Computed values

When O2 on Re(0001), with oxygen at 1/2 ML is calculated with the mean of r2SCAN and BEEF-vdW, the O2 dissociation barrier is 0.00 eV, the O2 dissociative adsorption energy is -5.90 eV and the work function before O2 arrives is 5.72 eV.
We ran a tunnelling model on HSE06 (VASP, unrelaxed) on S substituting for Ge in plane 3 at the interface of amorphous Ti0.62(Si,Ge)0.38 on Si0.5Ge0.5 (site 3, with 1 Ti, 1 Ge and 2 Si neighbors, sample 3) and found that its log10 of the contact resistivity in Ω cm² is -9.38.
We ran r2SCAN (our DFT code, relaxing) on a Σ27(115) grain boundary in Cu with its roomy atom taken out and found that its segregation energy per defect is -0.163 eV, its excess volume is 1.01 Å and its specific resistance is 0.4172 fΩ m².
We ran DFT-r2SCAN on a-Ti0.50Si0.50/Si contact sample 1 with interstitial P in the film (site 2, neighbors: 1 Ti, 4 Si) and found that its volume added by the dopant is 9.98 Å³, its energy left once the dopant is taken out is 0.00064 eV and its volume change left once the dopant is taken out, in size is 0.026 Å³.
We ran DFT-r2SCAN on Se substituting for Si in plane 1 (site 1, 4 Si neighbors) at the a-Ti0.50Si0.50/Si interface, sample 19 and found that its volume added by the dopant is 9.05 Å³, its energy left once the dopant is taken out is 0.00035 eV and its volume change left once the dopant is taken out, in size is 0.25 Å³.